We ran r²SCAN+D4 on a (112̄2) slab of omega-Zr and found that its surface energy σ is 1.88 J m-2. In experiments on Zr (α (hcp), P63/mmc), the mean surface energy is 1.9 J/m². When CsRbInSb2 (Pnma) is calculated with r²SCAN+rVV10, from the elastic constants, the compressional wave speed in the polycrystal is 2.22 km/s, the transverse elastic wave velocity vt of the polycrystalline material is 1.17 km/s and the ΘD (elastic) is 111 K. When Cu2SbI2 (R3m) is calculated with HSE06+D3, the calculated electronic band gap is 1.65 eV. We ran a calculation of effective masses (r²SCAN on HSE06's structure, without spin-orbit coupling) on GeTa8TeO25 (I-4) and found that its splitting between the top two valence bands at the VBM is 0.17 eV. We ran r²SCAN+U on FeSiO₃ (C2/c) and found that its ρ is 3.93 g/cm³ and its decomposition energy (negative if stable) is 3 meV/atom. In experiments on FeSiO3 (orthoferrosilite (enstatite type), Pbca), the density is 3.998 g/cm³ (298 K, X-ray diffraction). When CrTiNbO₆ (P4̄2₁m) is calculated with r²SCAN+U, the mean atomic volume is 10.7 Å^3/atom. When Cd₂AsI (Pna2₁) is calculated with r²SCAN+rVV10, the ρ is 5.34 g/cm³, the decomposition energy (negative if stable) is 18 meV/atom and the cohesive energy of the solid is 2.14 eV atom⁻¹. When Pb₂CdGeTe₄ (R3̄m) is calculated with r²SCAN+rVV10, the net spin moment is 0.00 μB per atom. When ZrTe₂Se (P2₁/m) is calculated with r²SCAN+D4, the E_form is -0.97 eV atom⁻¹. When SrLaSe₂ (P4/mmm) is calculated with r²SCAN+rVV10, the net spin moment is 0.00 μB per atom. When MgTi₂WN₄ (P6₃/mmc) is calculated with r2SCAN, the ωp,mid/ωp,max (principal values) is 1, the α_sol (flat surface) is 56 %, the visible light transmittance of a film 10 nm thick is 57 %, the localized surface plasmon resonance quality factor −ε1/ε2 at 633 nm is 0.00, the reflectivity at 633 nm is 34 % and the 633 nm reflectivity contrast between light polarizations is 20 points. We ran r2SCAN on Y₂S₃ (Pnma) and found that its shear elastic modulus is 45 GPa and its modulus of elasticity in tension is 113 GPa.